DFT results

HSE06 gives PbDyBi3Si3O13 (space group P3) (remark: 4f levels left out) a computed least direct gap of 5.00 eV.
r²SCAN predicts that BaZnCl$_2$F$_2$ (space group Cmc2$_1$) has a computed least direct gap of 5.02 eV.
HSE06 predicts that CaTa2NbON5 (space group P31) has a computed least direct gap of 3.01 eV and a density of 7.96 g/cm³.
HSE06 predicts that CaSb$_2$S$_4$ (space group C2/m) has a computed least direct gap of 2.27 eV.
HSEsol predicts that delafossite LaCuO2 (space group R-3m) has a computed least direct gap of 3.91 eV, a density of 5.52 g/cm³ and an energy above competing phases of -8 meV/atom.
HSE06 gives Ag$_3$SbO$_4$ (space group Pmn2$_1$) a computed least direct gap of 1.01 eV, a density of 6.22 g/cm³ and an energy above competing phases of 134 meV/atom.
HSE06 predicts that TlGeTaO$_5$ (space group Pnma) has a computed least direct gap of 4.30 eV and a computed band gap with spin-orbit coupling of 4.01 eV.
HSE06 predicts that MgZnSb$_4$ (space group F222) has a computed least direct gap of 1.15 eV.
r²SCAN gives TiFe$_5$Si$_4$ (space group R-3m) a computed least direct gap of 0.26 eV.
HSE06 gives KBeH$_3$ (space group P6$_3$/mmc) a computed least direct gap of 3.28 eV.
HSE06 predicts that TlYO$_3$ (space group P-3c1) has a computed least direct gap of 2.42 eV.
When LuI3 (R-3) is measured, the band gap is 4.2 eV. HSE06 predicts that LuI3 (space group R-3c) has a computed least direct gap of 3.80 eV.
In the lab, KI (Fm-3m) shows a band gap of 6.3 eV (direct). HSE06 gives KI (space group Pm-3m) a computed least direct gap of 4.82 eV.
HSE06 gives barium zinc oxysulfide (BaZnOS) (space group Cmcm) a computed least direct gap of 3.65 eV, a density of 5.32 g/cm³ and an energy above competing phases of 2 meV/atom.
HSE06 gives Rb$_3$ScTe$_3$ (space group C2/m) a computed least direct gap of 2.72 eV.
HSE06 predicts that ZnPt$_3$O$_7$ (space group R-3) has a computed least direct gap of 3.26 eV, a density of 9.49 g/cm³ and an energy above competing phases of 30 meV/atom.